Compound; System; Method; Remark; Removal energy (at the easiest site found, with any ligands taken from the surface) [eV]
Mo(100) + 15.2 Br/nm² (adsorbed on the bare surface); removal of one surface atom as MoBr5(g), 0.79 nm² cell; rev-vdW-DF2//r2SCAN+rVV10; "not checked against measurements; a rebuilt layer, which a real surface needn't reach; an upper bound; r2SCAN+rVV10's magnetism here may be an artefact"; 1.50